Computed values

ullmannite (nickel antimonide sulfide); r2SCAN; bulk modulus B_0 102 GPa
KIn2Bi2 (P-6m2, hexagonal); r2SCAN+rVV10; magnetic moment 0.00 μB per atom